beryllium fluoride (BeF2) (No. 12), (13-1) facet | r²SCAN+rVV10 | surface energy γ: 0.4 J/m^2
K2 Na1 O5 Ru1 (No. 144) | HSE06 hybrid DFT | calculated energy gap: 1.9 eV
ScAlSF4 (P4/mmm), (101) surface | r2SCAN meta-GGA (remark: may be polar) | surface energy γ: 1.9 J/m^2
Pt2 Sb1 (No. 62), (100) facet | r2SCAN meta-GGA | vacuum work function: 4.7 eV
Na2 Nb1 Ta1 Te4 (No. 59), (011) facet | r²SCAN+rVV10 | vacuum work function: 4.0 eV
Pd27 Sn27 Zr26 (No. 216) | r2SCAN meta-GGA | calculated energy gap: 0.0 eV
Be1 Si4 Te1 (No. 156), (0001) facet | r²SCAN+rVV10 (remark: may be polar) | surface energy γ: 1.2 J/m^2
Cu2HgGeTeSe3 (Cm), interstitial H | r²SCAN+rVV10, against HSE06's band edges | formation energy of H_i⁺ at the VBM: 1.16 eV